InAs(110) clean surface, reaction SiH3(NiPr2) → SiH3* + NiPr2* (dissociative adsorption), 1.57 nm² slab cell
functional: r2SCAN+rVV10
Bader charge of the reacting In atom at the transition state: 0.95 e
Bader charge of the reacting As atom at the transition state: -0.93 e
Bader charge of the reacting Si atom at the transition state: 2.61 e
Bader charge of the reacting N atom at the transition state: -1.28 e

clean InP(110) surface, etch step PF3(g) → F (on 1 In) + PF2 (on 1 P) (PF3 breaking its P-F bond), lateral cell area of 1.47 nm²
functional: r2SCAN+rVV10
remark: the saddle may be that of another motion
Bader charge of the reacting In atom at the transition state: 1.20 e
Bader charge of the reacting F atom at the transition state: -0.76 e

fluorinated bixbyite In2O3(111), with 3.4 F per nm², ligand transfer F* + TiCl4 → Cl* + TiFCl3, which hands Cl to a top In atom (originally bonded to 3 O and 3 F), 1.78 nm² cell
functional: r2SCAN+rVV10
remark: the saddle may be that of another motion
Bader charge of the reacting In atom at the transition state: 1.97 e
Bader charge of the reacting F atom at the transition state: -0.77 e
Bader charge of the reacting Ti atom at the transition state: 2.12 e
Bader charge of the reacting Cl atom at the transition state: -0.57 e

H-covered InN(0001) surface, reaction Al(CH3)3(g) + H* → Al(CH3)2* + CH4(g) (exchange with a surface group; the molecule's C atom bonds to the surface group's H atom, and the rest of the molecule stays on the surface) at a surface In atom, θ(H) = 3/4, in-plane cell area 1.30 nm²
functional: r2SCAN+rVV10
remark: a carrier lies partly on the slab's underside
Bader charge of the reacting In atom at the transition state: 1.04 e
Bader charge of the reacting H atom at the transition state: -0.01 e
Bader charge of the reacting Al atom at the transition state: 2.37 e
Bader charge of the reacting C atom at the transition state: -0.59 e